Computed values

Compound & Space group & Functional & Remark & Heat of formation [eV per atom] \\
\hline
Ga6PAs5 & P-4m2 & GGA-PBEsol & - & -0.33 \\
orthorhombic Ta-Nb-W-Cu compound Ta$_{3}$NbW$_{2}$Cu$_{2}$ & Pmm2, orthorhombic & HSE & doubtful: it includes the strain energy of another functional's geometry & 0.07 \\
orthorhombic Sc-Hf-Ti compound ScHf$_{3}$Ti$_{2}$ & Amm2, orthorhombic & PET-OMAD-S (machine-learned potential) & - & 0.04 \\
rhombohedral BePbSSe & R3m, rhombohedral & DFT-LDA & doubtful: it includes the strain energy of another functional's geometry & -0.48 \\
V$_{2}$GeC MAX phase & - & vdW-DF2 & - & -0.37 \\
cubic Zr-Ir-Pd-Al compound ZrIrPdAl & F-43m, cubic & GGA-PBEsol & - & -0.85 \\
half-Heusler MgPtSn & - & WC & - & -0.62 \\
rhombohedral Ge$_{3}$C & R3m, rhombohedral & PET-OMAD-S (machine-learned potential) & - & 0.52 \\
MgYScNi2 & I-4m2 & GGA-PBEsol & - & -0.25 \\
monoclinic Zr$_{2}$NbC$_{2}$ (zirconium niobium carbide) & C2/c, monoclinic & HSE & doubtful: it includes the strain energy of another functional's geometry & -0.84 \\
hexagonal TiMoAlN (titanium molybdenum aluminum nitride) & P-6m2, hexagonal & HSE & - & -0.75 \\
tetragonal NbZr$_{4}$TiN$_{6}$ (niobium zirconium titanium nitride) & P4mm, tetragonal & r2SCAN+D3(BJ)-ATM & - & -1.84 \\
trigonal SrZrSeO$_{6}$ & P312, trigonal & GGA-PBEsol & - & -2.17 \\
orthorhombic rubidium triiodoplumbate & Pnma, orthorhombic & AM05 & doubtful: it includes the strain energy of another functional's geometry & -1.06 \\
LuCuO2 & P63/mmc & GGA-PBEsol & - & -2.40 \\
tetragonal AgAuZnCl$_{4}$ (silver gold zinc chloride) & I-4, tetragonal & r²SCAN & - & -0.74 \\